- Bi2BrI5 [Cm], sheet, 4 layers: PBEsol+D3(BJ) theoretical band gap 2.06 eV
- N2NbTa, (10-10)-oriented film, roughly 10 Å in thickness, outermost N sites occupied by C: PBEsol theoretical band gap 0.00 eV